Relaxed structures from a DFT study of Cl2 adsorbed on aminated monoclinic HfO2(001), with 3.8 bridging NH2 and 3.8 bridging OH per nm²

They can include metastable forms and reference structures, such as a clean host or a free molecule. Learned potentials proposed many of the starting structures, and made any amorphous part.

A slab (Cl2H24Hf32N8O64), relaxed in r2SCAN+rVV10 with the first 40 atoms held:
130
Lattice="10.179 0 0 0 10.3684 0 0 0 29" pbc="T T F"
H 4.284 1.05 5.001
H 9.373 1.047 5
H 4.287 6.232 5
H 9.374 6.232 5.001
H 3.098 2.048 5.49
H 8.188 2.046 5.488
H 3.101 7.231 5.486
H 8.187 7.23 5.488
N 3.767 1.36 5.815
N 8.857 1.359 5.814
N 3.769 6.543 5.813
N 8.856 6.543 5.814
O 4.429 3.962 6.258
O 9.518 3.962 6.258
O 4.428 9.146 6.258
O 9.518 9.146 6.258
H 0.518 0.019 6.366
H 5.608 0.019 6.365
H 0.519 5.203 6.365
H 5.607 5.203 6.369
O 1.145 0.739 6.639
O 6.234 0.739 6.64
O 1.146 5.925 6.638
O 6.234 5.923 6.642
Hf 2.993 4.974 7.156
Hf 8.082 4.974 7.157
Hf 2.992 10.159 7.157
Hf 8.082 10.158 7.157
Hf 5.071 2.413 7.383
Hf 10.161 2.412 7.382
Hf 5.071 7.597 7.383
Hf 10.16 7.596 7.383
O 1.775 3.385 7.637
O 6.864 3.384 7.637
O 1.775 8.568 7.637
O 6.864 8.569 7.637
O 3.574 1.24 8.471
O 8.664 1.239 8.471
O 3.574 6.424 8.47
O 8.663 6.423 8.471
O 4.038 3.895 8.773
O 9.128 3.898 8.773
O 4.044 9.083 8.77
O 9.124 9.08 8.788
O 0.778 1.695 9.331
O 5.873 1.692 9.325
O 0.781 6.877 9.328
O 5.872 6.876 9.328
Hf 2.462 7.966 9.649
Hf 2.465 2.774 9.656
Hf 7.556 2.774 9.655
Hf 7.548 7.963 9.667
Hf 4.709 0.222 10.108
Hf 9.788 0.225 10.116
Hf 4.699 5.402 10.105
Hf 9.785 5.411 10.108
O 1.319 4.301 10.365
O 6.41 4.295 10.367
O 1.325 9.498 10.353
O 6.427 9.497 10.372
O 3.139 1.334 11.044
O 3.128 6.52 11.04
O 8.216 1.336 11.052
O 8.219 6.526 11.053
O 3.623 3.841 11.332
O 8.715 3.84 11.328
O 3.626 9.026 11.312
O 8.718 9.038 11.38
O 0.343 0.868 12.018
O 5.441 0.87 12.017
O 0.33 6.043 12.014
O 5.434 6.05 11.998
Hf 2.046 4.932 12.27
Hf 7.149 4.945 12.266
Hf 2.062 10.137 12.264
Hf 7.16 10.15 12.295
Hf 4.285 2.396 12.723
Hf 9.383 2.411 12.721
Hf 4.264 7.569 12.676
Hf 9.393 7.583 12.742
O 0.909 3.445 13.031
O 5.978 3.48 13.044
O 0.924 8.62 12.985
O 5.986 8.633 12.988
O 2.72 1.261 13.606
O 7.828 1.29 13.623
O 2.714 6.441 13.596
O 7.78 6.458 13.622
O 3.186 3.918 13.909
O 8.288 3.961 13.903
O 3.22 9.107 13.883
O 8.259 9.133 14.033
O 4.972 1.811 14.733
O 4.964 6.96 14.696
O 10.084 6.99 14.715
O 10.043 1.84 14.76
Hf 6.696 7.919 14.905
Hf 1.686 2.742 15.018
Hf 6.773 2.77 14.981
Hf 1.712 7.929 14.956
Hf 3.791 0.193 15.222
Hf 3.735 5.368 15.23
Hf 8.837 5.437 15.243
Hf 8.876 0.283 15.309
O 0.518 4.479 15.633
O 0.57 9.612 15.551
O 5.62 4.471 15.715
O 5.698 9.586 15.734
H 1.131 5.174 15.982
H 1.155 10.293 15.964
H 6.305 10.367 15.969
O 2.369 1.2 16.112
O 7.29 1.193 16.1
H 6.207 5.147 16.107
O 2.339 6.413 16.132
O 7.525 6.637 16.183
N 3.001 8.998 16.549
N 2.973 3.816 16.565
N 8.054 3.85 16.552
H 3.617 3.107 16.894
H 8.797 3.24 16.894
H 3.631 8.291 16.906
N 8.462 9.326 17.088
H 9.006 8.504 17.328
H 2.483 9.346 17.349
H 2.413 4.071 17.373
H 7.539 4.107 17.388
H 7.633 9.355 17.673
Cl 9.523 0.551 17.915
Cl 0.435 2.494 18.562

A slab (Cl2H24Hf32N8O64), relaxed in r2SCAN+rVV10 with the first 40 atoms held:
130
Lattice="10.179 0 0 0 10.3684 0 0 0 29" pbc="T T F"
H 4.284 1.05 5.001
H 9.373 1.047 5
H 4.287 6.232 5
H 9.374 6.232 5.001
H 3.098 2.048 5.49
H 8.188 2.046 5.488
H 3.101 7.231 5.486
H 8.187 7.23 5.488
N 3.767 1.36 5.815
N 8.857 1.359 5.814
N 3.769 6.543 5.813
N 8.856 6.543 5.814
O 4.429 3.962 6.258
O 9.518 3.962 6.258
O 4.428 9.146 6.258
O 9.518 9.146 6.258
H 0.518 0.019 6.366
H 5.608 0.019 6.365
H 0.519 5.203 6.365
H 5.607 5.203 6.369
O 1.145 0.739 6.639
O 6.234 0.739 6.64
O 1.146 5.925 6.638
O 6.234 5.923 6.642
Hf 2.993 4.974 7.156
Hf 8.082 4.974 7.157
Hf 2.992 10.159 7.157
Hf 8.082 10.158 7.157
Hf 5.071 2.413 7.383
Hf 10.161 2.412 7.382
Hf 5.071 7.597 7.383
Hf 10.16 7.596 7.383
O 1.775 3.385 7.637
O 6.864 3.384 7.637
O 1.775 8.568 7.637
O 6.864 8.569 7.637
O 3.574 1.24 8.471
O 8.664 1.239 8.471
O 3.574 6.424 8.47
O 8.663 6.423 8.471
O 4.038 3.897 8.775
O 9.129 3.897 8.775
O 4.038 9.082 8.774
O 9.128 9.081 8.774
O 0.783 1.689 9.327
O 5.871 1.692 9.329
O 0.782 6.873 9.328
O 5.87 6.877 9.329
Hf 2.464 2.777 9.658
Hf 7.554 2.777 9.657
Hf 2.464 7.96 9.656
Hf 7.554 7.96 9.658
Hf 4.697 0.223 10.109
Hf 9.788 0.222 10.109
Hf 4.699 5.407 10.109
Hf 9.787 5.407 10.113
O 1.319 4.299 10.372
O 6.415 4.306 10.364
O 1.318 9.481 10.371
O 6.411 9.486 10.365
O 3.127 1.334 11.047
O 8.218 1.332 11.045
O 3.128 6.518 11.047
O 8.216 6.518 11.053
O 3.625 3.841 11.332
O 8.716 3.84 11.332
O 3.623 9.024 11.329
O 8.715 9.022 11.331
O 0.342 0.871 12.012
O 5.427 0.864 12.013
O 0.339 6.054 12.02
O 5.429 6.05 12.014
Hf 7.146 4.949 12.269
Hf 2.059 4.95 12.273
Hf 2.056 10.132 12.27
Hf 7.148 10.137 12.263
Hf 4.288 2.401 12.72
Hf 9.385 2.403 12.72
Hf 4.283 7.583 12.717
Hf 9.373 7.585 12.728
O 5.999 3.446 13.009
O 0.898 3.468 13.036
O 0.884 8.655 13.041
O 5.982 8.652 13.028
O 2.707 1.279 13.612
O 7.807 1.277 13.607
O 2.706 6.464 13.613
O 7.792 6.46 13.629
O 3.193 3.945 13.907
O 8.287 3.942 13.903
O 3.186 9.124 13.898
O 8.272 9.127 13.898
O 4.966 1.812 14.742
O 4.96 7.005 14.734
O 10.057 1.819 14.754
O 10.039 7.004 14.765
Hf 6.774 2.744 14.972
Hf 1.686 2.76 14.992
Hf 1.676 7.944 14.993
Hf 6.751 7.965 14.973
Hf 3.748 0.213 15.225
Hf 8.847 0.212 15.227
Hf 3.749 5.408 15.237
Hf 8.846 5.385 15.233
O 5.612 4.427 15.622
O 0.519 4.455 15.687
O 0.527 9.639 15.703
O 5.621 9.652 15.671
H 6.223 5.133 15.943
H 1.142 5.177 15.98
H 1.149 10.354 16.001
H 6.241 10.367 15.98
O 2.32 1.229 16.14
O 7.412 1.222 16.136
O 2.292 6.405 16.134
O 7.381 6.404 16.147
N 8.069 9 16.546
N 2.983 3.833 16.565
N 8.057 3.829 16.565
N 2.992 9.001 16.551
H 3.647 3.14 16.892
H 8.712 3.132 16.9
H 3.663 8.311 16.872
H 8.742 8.312 16.863
H 7.519 4.128 17.371
H 2.475 4.152 17.382
H 2.482 9.297 17.375
H 7.552 9.294 17.367
Cl 5.857 6.683 17.951
Cl 4.42 6.929 19.412

A slab (Cl2H24Hf32N8O64), relaxed in r2SCAN+rVV10 with the first 40 atoms held:
130
Lattice="10.179 0 0 0 10.3684 0 0 0 29" pbc="T T F"
H 4.284 1.05 5.001
H 9.373 1.047 5
H 4.287 6.232 5
H 9.374 6.232 5.001
H 3.098 2.048 5.49
H 8.188 2.046 5.488
H 3.101 7.231 5.486
H 8.187 7.23 5.488
N 3.767 1.36 5.815
N 8.857 1.359 5.814
N 3.769 6.543 5.813
N 8.856 6.543 5.814
O 4.429 3.962 6.258
O 9.518 3.962 6.258
O 4.428 9.146 6.258
O 9.518 9.146 6.258
H 0.518 0.019 6.366
H 5.608 0.019 6.365
H 0.519 5.203 6.365
H 5.607 5.203 6.369
O 1.145 0.739 6.639
O 6.234 0.739 6.64
O 1.146 5.925 6.638
O 6.234 5.923 6.642
Hf 2.993 4.974 7.156
Hf 8.082 4.974 7.157
Hf 2.992 10.159 7.157
Hf 8.082 10.158 7.157
Hf 5.071 2.413 7.383
Hf 10.161 2.412 7.382
Hf 5.071 7.597 7.383
Hf 10.16 7.596 7.383
O 1.775 3.385 7.637
O 6.864 3.384 7.637
O 1.775 8.568 7.637
O 6.864 8.569 7.637
O 3.574 1.24 8.471
O 8.664 1.239 8.471
O 3.574 6.424 8.47
O 8.663 6.423 8.471
O 4.039 3.897 8.774
O 9.128 3.897 8.773
O 4.039 9.082 8.775
O 9.127 9.081 8.775
O 0.782 1.692 9.328
O 5.872 1.689 9.329
O 0.781 6.876 9.329
O 5.872 6.874 9.328
Hf 2.465 2.775 9.657
Hf 7.553 2.776 9.656
Hf 2.464 7.961 9.656
Hf 7.553 7.961 9.658
Hf 4.698 0.223 10.113
Hf 9.788 0.222 10.109
Hf 4.698 5.407 10.109
Hf 9.786 5.407 10.109
O 1.321 4.301 10.365
O 6.407 4.297 10.37
O 1.325 9.49 10.363
O 6.409 9.484 10.372
O 8.217 1.333 11.047
O 3.128 6.516 11.044
O 8.216 6.518 11.047
O 3.126 1.333 11.053
O 3.625 3.837 11.331
O 8.712 3.84 11.328
O 3.626 9.024 11.332
O 8.714 9.025 11.332
O 0.34 0.866 12.013
O 5.428 0.87 12.02
O 0.337 6.049 12.012
O 5.431 6.054 12.012
Hf 7.145 4.948 12.27
Hf 2.058 4.953 12.262
Hf 2.057 10.133 12.269
Hf 7.148 10.134 12.273
Hf 4.283 2.4 12.728
Hf 9.372 2.398 12.717
Hf 4.295 7.587 12.72
Hf 9.377 7.585 12.72
O 0.892 3.468 13.028
O 5.973 3.471 13.041
O 0.91 8.63 13.009
O 5.987 8.652 13.036
O 2.702 1.276 13.629
O 7.795 1.28 13.613
O 2.717 6.461 13.607
O 7.796 6.463 13.611
O 3.181 3.943 13.898
O 8.274 3.94 13.897
O 3.197 9.126 13.903
O 8.282 9.129 13.907
O 10.049 1.821 14.732
O 10.055 6.996 14.741
O 4.948 1.82 14.765
O 4.966 7.003 14.753
Hf 1.661 2.781 14.972
Hf 6.765 2.76 14.992
Hf 1.684 7.927 14.971
Hf 6.775 7.944 14.991
Hf 3.755 0.201 15.233
Hf 8.838 0.224 15.237
Hf 3.757 5.396 15.226
Hf 8.837 5.397 15.225
O 0.522 9.61 15.621
O 0.53 4.468 15.671
O 5.615 4.455 15.702
O 5.608 9.639 15.686
H 1.133 10.316 15.943
H 1.151 5.182 15.98
H 6.237 5.17 16.001
H 6.231 10.362 15.979
O 2.29 1.22 16.147
O 7.381 1.22 16.133
O 2.322 6.406 16.136
O 7.409 6.414 16.14
N 2.979 3.815 16.546
N 8.08 3.817 16.55
N 2.967 9.013 16.564
N 8.072 9.017 16.565
H 3.652 3.128 16.863
H 8.751 3.127 16.872
H 3.623 8.317 16.899
H 8.735 8.325 16.893
H 2.461 4.11 17.366
H 7.57 4.114 17.375
H 2.429 9.312 17.37
H 7.563 9.337 17.382
Cl 0.751 1.494 17.945
Cl 9.483 1.724 19.399

A slab (Cl2H24Hf32N8O64), relaxed in r2SCAN+rVV10 with the first 40 atoms held:
130
Lattice="10.179 0 0 0 10.3684 0 0 0 29" pbc="T T F"
H 4.284 1.05 5.001
H 9.373 1.047 5
H 4.287 6.232 5
H 9.374 6.232 5.001
H 3.098 2.048 5.49
H 8.188 2.046 5.488
H 3.101 7.231 5.486
H 8.187 7.23 5.488
N 3.767 1.36 5.815
N 8.857 1.359 5.814
N 3.769 6.543 5.813
N 8.856 6.543 5.814
O 4.429 3.962 6.258
O 9.518 3.962 6.258
O 4.428 9.146 6.258
O 9.518 9.146 6.258
H 0.518 0.019 6.366
H 5.608 0.019 6.365
H 0.519 5.203 6.365
H 5.607 5.203 6.369
O 1.145 0.739 6.639
O 6.234 0.739 6.64
O 1.146 5.925 6.638
O 6.234 5.923 6.642
Hf 2.993 4.974 7.156
Hf 8.082 4.974 7.157
Hf 2.992 10.159 7.157
Hf 8.082 10.158 7.157
Hf 5.071 2.413 7.383
Hf 10.161 2.412 7.382
Hf 5.071 7.597 7.383
Hf 10.16 7.596 7.383
O 1.775 3.385 7.637
O 6.864 3.384 7.637
O 1.775 8.568 7.637
O 6.864 8.569 7.637
O 3.574 1.24 8.471
O 8.664 1.239 8.471
O 3.574 6.424 8.47
O 8.663 6.423 8.471
O 4.037 3.894 8.772
O 9.132 3.896 8.767
O 4.043 9.084 8.775
O 9.118 9.077 8.802
O 0.786 1.676 9.319
O 5.873 1.693 9.334
O 0.793 6.866 9.305
O 5.867 6.884 9.331
Hf 2.463 7.962 9.648
Hf 2.462 2.772 9.653
Hf 7.558 2.779 9.654
Hf 7.54 7.967 9.677
Hf 4.716 0.219 10.115
Hf 9.78 0.228 10.122
Hf 4.697 5.402 10.104
Hf 9.784 5.42 10.099
O 1.308 4.292 10.367
O 6.417 4.309 10.351
O 1.305 9.462 10.383
O 6.429 9.494 10.399
O 3.148 1.335 11.041
O 3.134 6.527 11.036
O 8.217 1.342 11.054
O 8.217 6.533 11.051
O 3.614 3.849 11.326
O 8.72 3.855 11.313
O 3.629 9.027 11.325
O 8.714 9.056 11.436
O 5.435 0.847 12.042
O 0.376 0.907 11.98
O 5.425 6.036 12.006
O 0.355 6.104 11.974
Hf 2.041 4.947 12.261
Hf 7.155 4.959 12.257
Hf 2.054 10.127 12.265
Hf 7.149 10.132 12.352
Hf 4.285 2.4 12.706
Hf 9.386 2.409 12.691
Hf 4.287 7.577 12.687
Hf 9.38 7.575 12.771
O 5.987 3.467 13.001
O 6.034 8.578 13.014
O 0.875 3.507 13.055
O 0.862 8.706 13.085
O 2.706 1.263 13.596
O 7.857 1.285 13.624
O 2.726 6.443 13.592
O 7.791 6.451 13.624
O 3.183 3.916 13.9
O 8.285 3.933 13.873
O 3.2 9.092 13.887
O 8.259 9.122 14.194
O 10.096 1.792 14.692
O 4.939 1.868 14.715
O 10.155 6.871 14.655
O 4.963 6.965 14.723
Hf 6.759 2.766 14.942
Hf 1.725 2.737 15.018
Hf 1.706 7.916 14.969
Hf 6.69 7.898 15.018
Hf 3.77 0.218 15.192
Hf 3.756 5.364 15.213
Hf 8.9 5.356 15.211
Hf 8.939 0.349 15.38
O 5.673 9.725 15.498
O 5.648 4.485 15.679
H 6.301 0.113 15.778
O 0.556 4.403 15.752
O 0.421 9.395 15.761
H 6.277 5.167 15.998
O 7.28 1.188 16.068
O 2.422 1.26 16.143
H 1.166 5.119 16.057
O 2.375 6.413 16.144
O 7.596 6.474 16.151
N 8.074 3.775 16.522
H 0.85 9.889 16.479
N 3.035 3.83 16.579
N 3.03 9.02 16.56
H 3.581 8.219 16.844
H 3.679 3.112 16.89
H 8.731 3.084 16.878
H 7.548 4.075 17.336
H 2.503 4.113 17.393
N 6.244 8.117 17.439
H 2.561 9.355 17.395
Cl 9.696 0.87 17.781
H 5.468 8.667 17.803
Cl 7.677 9.093 17.782
H 6.378 7.26 17.969

A slab (Cl2H24Hf32N8O64), relaxed in r2SCAN+rVV10 with the first 40 atoms held:
130
Lattice="10.179 0 0 0 10.3684 0 0 0 29" pbc="T T F"
H 4.284 1.05 5.001
H 9.373 1.047 5
H 4.287 6.232 5
H 9.374 6.232 5.001
H 3.098 2.048 5.49
H 8.188 2.046 5.488
H 3.101 7.231 5.486
H 8.187 7.23 5.488
N 3.767 1.36 5.815
N 8.857 1.359 5.814
N 3.769 6.543 5.813
N 8.856 6.543 5.814
O 4.429 3.962 6.258
O 9.518 3.962 6.258
O 4.428 9.146 6.258
O 9.518 9.146 6.258
H 0.518 0.019 6.366
H 5.608 0.019 6.365
H 0.519 5.203 6.365
H 5.607 5.203 6.369
O 1.145 0.739 6.639
O 6.234 0.739 6.64
O 1.146 5.925 6.638
O 6.234 5.923 6.642
Hf 2.993 4.974 7.156
Hf 8.082 4.974 7.157
Hf 2.992 10.159 7.157
Hf 8.082 10.158 7.157
Hf 5.071 2.413 7.383
Hf 10.161 2.412 7.382
Hf 5.071 7.597 7.383
Hf 10.16 7.596 7.383
O 1.775 3.385 7.637
O 6.864 3.384 7.637
O 1.775 8.568 7.637
O 6.864 8.569 7.637
O 3.574 1.24 8.471
O 8.664 1.239 8.471
O 3.574 6.424 8.47
O 8.663 6.423 8.471
O 4.04 3.898 8.776
O 9.124 3.891 8.78
O 4.034 9.08 8.788
O 9.132 9.081 8.768
O 0.787 1.688 9.315
O 5.87 1.691 9.326
O 0.786 6.869 9.321
O 5.875 6.874 9.323
Hf 7.55 7.969 9.649
Hf 2.466 2.773 9.651
Hf 7.547 2.779 9.665
Hf 2.459 7.96 9.664
Hf 4.694 0.228 10.116
Hf 9.791 0.229 10.104
Hf 4.707 5.41 10.113
Hf 9.789 5.401 10.103
O 1.318 4.285 10.369
O 6.413 4.296 10.387
O 1.329 9.494 10.364
O 6.403 9.49 10.361
O 8.223 1.341 11.05
O 8.215 6.517 11.044
O 3.127 1.344 11.051
O 3.135 6.525 11.057
O 3.63 3.848 11.335
O 8.704 9.03 11.306
O 8.718 3.849 11.362
O 3.616 9.045 11.38
O 0.351 0.887 11.996
O 5.444 0.893 12.004
O 0.355 6.055 11.975
O 5.44 6.061 12.005
Hf 2.049 4.93 12.268
Hf 7.158 4.946 12.31
Hf 2.048 10.142 12.28
Hf 7.155 10.148 12.261
Hf 4.301 2.42 12.714
Hf 9.377 2.403 12.747
Hf 4.292 7.571 12.732
Hf 9.338 7.551 12.667
O 6.003 3.462 13.049
O 0.872 8.65 12.984
O 5.965 8.681 13.013
O 0.904 3.456 13.051
O 2.76 1.258 13.615
O 7.815 1.271 13.622
O 2.661 6.433 13.627
O 7.788 6.469 13.619
O 3.201 3.937 13.922
O 8.298 9.118 13.874
O 8.299 3.944 13.983
O 3.148 9.098 14.044
O 10.044 6.914 14.606
O 4.989 6.966 14.65
O 10.127 1.712 14.717
O 4.982 1.8 14.745
Hf 1.559 7.869 14.887
Hf 6.769 7.935 14.944
Hf 1.708 2.751 14.983
Hf 6.793 2.76 15.009
Hf 8.875 0.172 15.233
Hf 3.806 0.256 15.234
Hf 3.738 5.456 15.253
Hf 8.808 5.436 15.412
O 0.49 4.312 15.638
O 5.547 4.438 15.662
O 5.623 9.61 15.672
O 0.653 9.569 15.765
H 6.175 5.172 15.942
H 6.255 10.304 16.003
H 1.24 10.351 15.976
O 7.442 1.182 16.123
O 7.216 6.38 16.107
O 2.358 1.208 16.157
O 2.646 6.848 16.191
H 0.779 4.771 16.446
N 8.111 8.949 16.525
N 7.954 3.788 16.624
N 2.913 3.908 16.598
H 8.75 8.235 16.875
H 8.627 3.127 16.996
H 3.62 3.271 16.951
H 3.712 8.322 17.226
N 3.382 9.29 17.208
H 7.585 9.252 17.338
H 2.393 4.212 17.417
H 7.444 4.151 17.422
Cl 9.901 6.276 17.629
H 2.433 9.28 17.581
Cl 4.307 10.212 18.375

A slab (H24Hf32N8O64), relaxed in r2SCAN+rVV10 with the first 40 atoms held:
128
Lattice="10.179 0 0 0 10.3684 0 0 0 29" pbc="T T F"
H 4.284 1.05 5.001
H 9.373 1.047 5
H 4.287 6.232 5
H 9.374 6.232 5.001
H 3.098 2.048 5.49
H 8.188 2.046 5.488
H 3.101 7.231 5.486
H 8.187 7.23 5.488
N 3.767 1.36 5.815
N 8.857 1.359 5.814
N 3.769 6.543 5.813
N 8.856 6.543 5.814
O 4.429 3.962 6.258
O 9.518 3.962 6.258
O 4.428 9.146 6.258
O 9.518 9.146 6.258
H 0.518 0.019 6.366
H 5.608 0.019 6.365
H 0.519 5.203 6.365
H 5.607 5.203 6.369
O 1.145 0.739 6.639
O 6.234 0.739 6.64
O 1.146 5.925 6.638
O 6.234 5.923 6.642
Hf 2.993 4.974 7.156
Hf 8.082 4.974 7.157
Hf 2.992 10.159 7.157
Hf 8.082 10.158 7.157
Hf 5.071 2.413 7.383
Hf 10.161 2.412 7.382
Hf 5.071 7.597 7.383
Hf 10.16 7.596 7.383
O 1.775 3.385 7.637
O 6.864 3.384 7.637
O 1.775 8.568 7.637
O 6.864 8.569 7.637
O 3.574 1.24 8.471
O 8.664 1.239 8.471
O 3.574 6.424 8.47
O 8.663 6.423 8.471
O 4.038 3.897 8.773
O 9.13 3.9 8.766
O 4.038 9.082 8.774
O 9.126 9.077 8.775
O 0.782 1.69 9.329
O 5.874 1.688 9.323
O 0.779 6.876 9.331
O 5.873 6.873 9.329
Hf 2.465 2.776 9.66
Hf 7.554 2.781 9.651
Hf 2.463 7.958 9.652
Hf 7.555 7.958 9.664
Hf 4.697 0.227 10.107
Hf 9.792 0.213 10.104
Hf 4.695 5.407 10.111
Hf 9.784 5.406 10.115
O 1.323 4.31 10.36
O 6.402 4.299 10.372
O 1.323 9.478 10.367
O 6.409 9.48 10.37
O 3.128 1.328 11.045
O 8.22 1.327 11.037
O 3.122 6.52 11.048
O 8.208 6.515 11.075
O 3.627 3.841 11.329
O 8.711 3.835 11.297
O 3.625 9.023 11.331
O 8.713 9.01 11.341
O 0.342 0.854 12
O 5.446 0.886 11.995
O 0.326 6.044 12.033
O 5.425 6.072 12.015
Hf 2.059 4.949 12.265
Hf 7.144 4.966 12.266
Hf 2.054 10.129 12.267
Hf 7.16 10.151 12.252
Hf 4.307 2.403 12.73
Hf 9.391 2.401 12.688
Hf 4.268 7.588 12.719
Hf 9.363 7.564 12.772
O 0.915 3.446 12.996
O 5.982 3.493 13.046
O 0.871 8.65 13.046
O 5.961 8.685 13.045
O 2.712 1.277 13.604
O 7.818 1.292 13.6
O 2.702 6.467 13.613
O 7.743 6.46 13.704
O 8.307 3.952 13.806
O 3.193 3.946 13.896
O 3.174 9.123 13.9
O 8.262 9.151 13.899
O 4.97 1.797 14.73
O 10.081 1.808 14.709
O 4.968 7.01 14.761
O 10.023 7.005 14.791
Hf 6.735 8.021 14.935
Hf 1.7 2.743 14.964
Hf 6.811 2.776 14.986
Hf 1.647 7.951 14.994
Hf 3.753 0.218 15.219
Hf 8.843 0.253 15.22
Hf 3.74 5.403 15.225
Hf 8.877 5.232 15.25
O 0.595 4.484 15.605
O 5.54 4.398 15.691
O 0.512 9.648 15.717
O 5.62 9.652 15.703
H 1.2 5.231 15.892
H 6.249 0.024 15.974
H 1.146 10.364 15.993
O 2.319 1.22 16.136
O 7.366 1.189 16.134
O 2.304 6.418 16.141
H 6.196 4.929 16.176
O 7.372 6.465 16.238
N 8.064 3.824 16.393
N 8.079 9.004 16.538
N 2.962 3.827 16.557
N 2.981 9.008 16.558
H 8.83 8.388 16.824
H 3.638 3.156 16.899
H 3.634 8.302 16.875
H 7.448 6.599 17.185
H 8.092 3.376 17.299
H 2.403 4.116 17.351
H 2.474 9.323 17.376
H 7.616 9.346 17.373
